Simulation summary

Ge2Sn3C3 [Pm], -0.75% uniaxial strain along [100] by GGA-PBEsol => calculated band-gap energy 0.0 eV
MnFe₅CoNi [Immm], +3% biaxial strain in the (001) plane by DFT-LDA => calculated band-gap energy 0.0 eV
Sn₂HfSe₅S [Cm], on the lattice of Sn2PtSe5S by HSEsol => calculated band-gap energy 0.7 eV
CaFeCl₅ [C2/c] by GGA-PBEsol (remark: not the ground state) => calculated band-gap energy 0.2 eV